crystal; case; theory; remark; ΔIP vs. bare film (bulk VBM reference, mean of both surfaces) [eV]
unsupported 6-cation-layer Hf0.5Zr0.5O2 (010) slab cleaved from the monoclinic P21/c phase; ordering: alternating Hf/Zr planes, surface substitution: O → NH, 2 per face per cell, cell area: 27 Å²; one-shot HSE06 on r²SCAN+rVV10 orbitals and geometries; "not checked against measurements; sensitive to the arrangement of H"; -2.32
vacuum-separated HfO2 (101) slab containing 6 cation planes and constructed from the non-centrosymmetric orthorhombic structure (space group Pca2_1); polar direction c, 36 Å² surface cell with 1 H⁺ attached to the negative face and 1 OH⁻ to the positive face; one-shot HSE06 on r²SCAN+rVV10 orbitals and geometries; "not checked against measurements; sensitive to the arrangement of H"; -0.42
unsupported monoclinic θ-Al2O3(001) film (C2/m, 6 cation layers); indices based on a 11.8 × 2.9 × 5.6 Å unit cell, 2×1 supercell, coverage of 2 NH3 per 34 Å² on each side; one-shot HSE06 on r²SCAN+rVV10 orbitals and geometries; "not checked against measurements; sensitive to the arrangement of H"; -2.03
a free-standing (110) film of 6 cation layers cut from tetragonal (P42/nmc) ZrO2; indexed on a 3.6 × 3.6 × 5.2 Å cell, with 2 HCl taken up on each face per 26 Å² cell; one-shot HSE06 on r²SCAN+rVV10 orbitals and geometries; "not checked against measurements; it may have no barrier to the lower form; sensitive to the arrangement of H; only metastable"; 0.87
a free-standing (001) film of 6 cation layers cut from brookite (Pbca) TiO2; indexed on a 9.2 × 5.4 × 5.1 Å cell, with 7 H2O taken up on each face per 50 Å² cell; one-shot HSE06 on r²SCAN+rVV10 orbitals and geometries; "not checked against measurements; some molecules are loosely bound and turn easily; sensitive to the arrangement of H"; -0.62
unsupported slab model of β-Ga2O3(-201) built from 6 cation layers of the C2/m crystal; indices based on a 12.2 × 3.0 × 5.8 Å unit cell, 2×1 supercell, coverage of 1 NH3 per 45 Å² on each side; one-shot HSE06 on r²SCAN+rVV10 orbitals and geometries; "not checked against measurements; sensitive to the arrangement of H"; -2.93
free-standing wz-AlN(10-10) (bulk space group P6_3mc, thickness of 6 cation layers); 2 by 1 cell, each surface having taken up 2 HF for every 31 Å²; one-shot HSE06 on r²SCAN+rVV10 orbitals and geometries; "not checked against measurements; sensitive to the arrangement of H"; 2.23